Simulation summary

According to HSE06, a Sn-for-Y substitution in cubic yttrium oxide (Ia-3, no. 206) (Y site with 6 O ligands, mean bond length 2.28 Å, net spin moment 1 μB when the charge is 0 and 0 μB when it is -1) (remark: one charge is never the lowest (negative U)) has a mass-weighted displacement ΔQ between charge states 0 and -1 of 2.88 amu^½ Å and a maximum atomic displacement between charge states 0 and -1 of 0.32 angstrom.
According to HSE06, the complex formed by Pt on a lattice site and Bi on a lattice site in diamond cubic silicon (Fd-3m, no. 227) (M_tot = 1 μ_B at q = 0, M_tot = 0 μ_B at q = -1, metastable state at q = -1) (remark: the spin is unsure) has a mass-weighted displacement ΔQ between charge states 0 and -1 of 1.46 amu^½ Å and a maximum atomic displacement between charge states 0 and -1 of 0.08 angstrom.
At the HISS level, an Ag-for-Ga substitution in zinc-blende gallium phosphide (F-43m, no. 216) (spin-polarized, total moment 2 μB at charge state 0 and 1 μB at charge state -1) (remark: the spin is unsure) shows a mass-weighted displacement ΔQ between charge states 0 and -1 of 1.92 amu^½ Å and a maximum atomic displacement between charge states 0 and -1 of 0.07 angstrom.
At the DD-r²SCAN level, a N-for-O substitution in theta-alumina (C2/m, no. 12) (O site with 3 Al ligands, mean bond length 1.83 Å, net spin moment 0 μB when the charge is +3 and 1 μB when it is +2) (remark: it has rearranged away from the named sites; the same atoms are lower as another defect) shows a mass-weighted displacement ΔQ between charge states +3 and +2 of 4.63 amu^½ Å and a maximum atomic displacement between charge states +3 and +2 of 0.70 angstrom.
At the HSE06 level, an Y-for-Ca substitution in calcium fluoride (Fm-3m, no. 225) (spin-polarized, total moment 0 μB at charge state +1 and 1 μB at charge state 0) (remark: one charge is never the lowest (negative U)) shows a mass-weighted displacement ΔQ between charge states +1 and 0 of 2.59 amu^½ Å and a maximum atomic displacement between charge states +1 and 0 of 0.17 angstrom.
According to HSE06, interstitial H near the interface of Al2O3 on cation-terminated In0.5Ga0.5As(001) (0.6 Å into the amorphous Al2O3 from interface 1, the upper cation-terminated (001) face of In0.5Ga0.5As against Al2O3, bonded to 1 O at charge +1, bonded to 1 O at charge -1) (remark: one site in one model; one charge is only metastable; includes a wider rearrangement of the stack; the H stays a proton, with its electrons on the stack's own atoms; not converged with the cell's size; this method missed its lab check; includes rebonding) has a mass-weighted displacement ΔQ between charge states 0 and -1 of 19.7 amu^½ Å.
At the HISS level, an Al-for-C substitution in 4H-silicon carbide (hexagonal C site, spin moment 2 μB in charge state +1 and 1 μB in charge state 0) (remark: the same atoms are lower as another defect; the spin is unsure) shows a mass-weighted displacement ΔQ between charge states +1 and 0 of 0.88 amu^½ Å and a maximum atomic displacement between charge states +1 and 0 of 0.07 angstrom.
According to r2SCAN, interstitial H next to interstitial O in monoclinic HfO2 (P21/c) (net spin 0 μB at charge +1 and 1 μB at charge 0, in a metastable form at charge 0) (remark: one charge is never the lowest (negative U)) has a mass-weighted displacement ΔQ between charge states +1 and 0 of 4.64 amu^½ Å and a maximum atomic displacement between charge states +1 and 0 of 0.46 angstrom.